First-principles data

YTiTa2O8 (P2) by HSE06 → magnetic moment 0.08 Bohr magnetons per atom